Simulation summary

| Compound | Symmetry | System | Functional | Result |
|---|---|---|---|---|
| SnZrHfSe₆ | #156 | Bi_{Se} (site 6 of 6), substituted fraction x = 1/24 | PBE+D3(BJ) | lattice constant a 3.755 Å; lattice constant c 18.35 Å; mean distance from the doped site to its 3 nearest neighbours 3.035 Å; change in volume per atom 0.497 % |
| ordered GaP₀.₂As₀.₈ | #82 | Si_{Ga} (next to 4 As), substituted fraction x = 1/15 | DFT (LDA) | lattice constant a 8.831 Å; lattice constant c 5.564 Å; mean distance from the doped site to its 4 nearest neighbours 2.383 Å; change in volume per atom 0.590 % |